1. Fe₁₁Si₅ (Pm3̄m, No. 221): WC N(E) within ~0.4 eV of E_F 0.779 states/eV per atom, spin polarization near E_F 40.76 %, highest spin moment of any atom 2.479 μB
2. low-cristobalite AlPO₄, Zn replacing Al, 1 in 4: MACE-MPA-0+D3(BJ) (machine-learned potential) substitution energy E_sub 5.89 eV
3. LaNi₂Si₂ (P4/nmm, No. 129): GGA-PBEsol N(E) within ~0.4 eV of E_F 0.642 states/eV per atom
4. LaRuCoB₂(100) (I4̄m2, No. 119), 9.4 Å film: r2SCAN+rVV10 N(E) within ~0.2 eV of E_F 0.455 states/eV per atom
5. ordered MoSe₁.₅Te₀.₂₅S₀.₂₅ (P1, No. 1): rVV10 N(E) within ~0.4 eV of E_F 0.337 states/eV per atom, ω_max(Γ) of the simulation cell 319.1 cm^-1, mixing energy relative to Mo₂Se₃Te and Mo₂Se₃S in the P1̄ structure 2.392 meV atom⁻¹
6. Ni₃Te₂Se₄(010) (C2/m, No. 12), 3.7 Å film: r²SCAN specific surface energy 0.47 J/m2
7. Cu2SnS2Se (Cmc21), (110) surface, 5.8 Å film: r2SCAN+SOC ionisation energy 5.18 eV
8. fluorite-type PtIn₂: optB88-vdW N(E) within ~0.4 eV of E_F 0.416 states/eV per atom